Calculated properties

| Compound | Space group | System | Functional | Theoretical E_opt (lowest bright exciton, QP gap from G0W0) [eV] |
|---|---|---|---|---|
| rhombohedral ScMgNaSe3 | #160 | gap: G0W0 | the Bethe-Salpeter equation (on r2SCAN's bands, from G0W0's gap) | 3.42 |